Computed values

[ωB97M-V/C-PCM//B3LYP-D4] the aqueous cleavage of the Si-As bond of SiH2(OH)-AsH2 (a cluster model of arsenic-doped silicon) by acid hydrolysis with H3O⁺, 3 further explicit waters, etchant at 1 mol/L, associative path (remark: this method missed its lab check; the change with temperature is unreliable; probably too high, as the hydronium must stay beside the bond): common logarithm of the transition-state theory (TST) rate per bond per second in 1 molar etchant at 80 °C = -2.7, common logarithm of the transition-state theory (TST) rate per bond per second in 1 molar etchant at 160 °C = -1.6
[r²SCAN on HSE06 geometries] monoclinic ZrO₂, Cl_O–V_O complex, charge 0, spin 1/2, on the O site with 3 Zr at a mean 2.09 Å and the O site with 3 Zr at a mean 2.09 Å, about C1 symmetry, nucleus: Zr with 6 O at 2.03 to 2.32 Å, 4.01 Å from the atom with the most spin (remark: not checked against measurements; the sign means little, as η is near 1): ⁹¹Zr quadrupole coupling constant CQ = -42.2 MHz
[LAK on r²SCAN geometries] amorphous InZnO_x (In/Zn = 2/1), Zn atom (bonded to 4 O; 3.98 Å from the defect) at an O vacancy holding two H (charge +2; as one H on metal and a hydroxyl; the missing O was bonded to 4 In; nearest metals In at 1.9 Å, In at 2.0 Å, In at 2.4 Å, In at 2.6 Å and In at 3.3 Å) (remark: such values missed their lab check; a learned potential made the glass; includes a lasting rearrangement of the glass): ⁶⁷Zn quadrupole coupling C_Q (eQV_zz/h) = 44.7 MHz
[ωB97M-V//r²SCAN+rVV10] hexacoordinate site on the (100) face of ScF₃, ligand transfer F* + AlCl(CH3)2 → CH3* + AlFCl(CH3), which hands CH3 to a top Sc atom (originally bonded to 6 F), 1.62 nm² slab cell (remark: r2SCAN+rVV10 missed its lab check on barriers; a higher saddle may lie on the way; a more strongly bound state lies off this path): max_(i<j) (Ej − Ei) along the reaction path, including desorption = 3.02 eV